DFT results

harmonic transition-state theory on rev-vdW-DF2 gives the reaction NH3* + Cl* → NH2* + HCl* on Rh(211) precovered with 5.6 Cl per nm² (1.07 nm² cell) (remark: this method missed its lab check on clean surfaces' barriers; the layer rearranges into a higher form than its reference, and a lower one may exist) a 200 °C forward rate constant per site at unit coverages, log10(k/s⁻¹) of -3.1, a 300 °C forward rate constant per site at unit coverages, log10(k/s⁻¹) of -0.3, a 400 °C forward rate constant per site at unit coverages, log10(k/s⁻¹) of 1.6 and a log10 k_b (s⁻¹ per site, unit coverages) at 300 °C of 9.0.
harmonic transition-state theory on rev-vdW-DF2 gives the loss of one O atom from adsorbed CH3NC(CH3)NCH2O to the Cu(111) surface, leaving CH3NC(CH3)NCH2* and O* (remark: this method missed its lab check on barriers) a log10 of the forward rate constant in s⁻¹ at 200 °C of 2.8, a log10 of the forward rate constant in s⁻¹ at 300 °C of 4.5, a log10 of the forward rate constant in s⁻¹ at 400 °C of 5.8 and a log10 k_b (s⁻¹ per site, unit coverages) at 300 °C of 10.1.